| Formula | Space group | Functional | Remark | Net magnetic moment [μB per atom] |
|---|---|---|---|---|
| GaIn2HgS3 | No. 164 | HSE06+D3 | - | 0.0 |
| CuInS2 | P3m1 | r2SCAN | - | 0.0 |
| Ir3TaH | No. 221 | SCAN | - | 0.0 |
| CaO2 | No. 187 | r2SCAN | - | 0.0 |
| WSeS | No. 160 | r2SCAN+rVV10 | - | 0.0 |
| NiLaN | No. 131 | r2SCAN | - | 0.0 |
| In3O3F2 | No. 12 | HSE06 | - | 0.0 |
| NbTiYO6 | No. 14 | r2SCAN | - | 0.0 |
| K7Cu5Si5H10 | P321 | HSE06 | - | 0.0 |
| BeZr6B11 | No. 189 | r2SCAN | - | 0.0 |
| Ni2CoSb3 | No. 167 | LDA | - | 0.0 |
| LiMg3Pd3GeSb2 | Imm2 | r2SCAN+rVV10 | - | 0.0 |
| K2Cd2W2Te4I3Cl3 | R3 | r2SCAN+rVV10 | - | 0.0 |
| Bi2TeSe2 | R3m | r2SCAN | - | 0.0 |
| HgK2SiO4 | No. 82 | r2SCAN | - | 0.0 |
| Si12BC11 | No. 156 | r2SCAN | - | 0.0 |
| ordered Mg0.5Zn0.5Se | No. 26 | r2SCAN+rVV10 | - | 0.0 |
| V3B7O13I | No. 219 | r2SCAN+U | the magnetic order is undecided | 0.4 |
| Re3Ti4 | No. 139 | PBEsol | - | 0.0 |
| TaGdO3 | No. 38 | HSE06 | - | 0.0 |
| MgYSeS | No. 63 | r2SCAN | - | 0.0 |
| PtBa3 | No. 164 | r2SCAN+rVV10 | - | 0.0 |
| YbSe2 | Pa-3 | r2SCAN | - | 0.0 |
| Tc2CdO8 | No. 164 | optB86b-vdW | - | 0.0 |
| Na3Te2Br | No. 167 | r2SCAN+rVV10 | - | 0.0 |
| BeAg2SiSe4 | No. 121 | revTPSS | - | 0.0 |
| Mg2YLa2 | No. 139 | r2SCAN | - | 0.0 |
| CoGaB2O6 | No. 148 | r2SCAN+U | - | 0.0 |
| RhPtNaO4 | No. 74 | r2SCAN | - | 0.0 |
| CaGe | Pnma | r2SCAN | - | 0.0 |
| Co2NiCaO6 | No. 62 | r2SCAN | - | 0.0 |
| Sr2GeB2O7 | P-421m | r2SCAN | - | 0.0 |